Calculated properties

CAM-B3LYP run on Li2CaPbCl6 [R3, #146], Cd-for-Li substitution (site 2 of 2), 1-in-8 replacement (remark: doubtful) finished: calculated widest gap near the Fermi level = 3.747 eV
DFT-HSE06 run on Rb2LiAlH6 [Fm-3m, #225], K-for-Rb substitution, 1-in-8 replacement finished: calculated widest gap near the Fermi level = 3.315 eV, calculated gap between filled and empty levels = 3.315 eV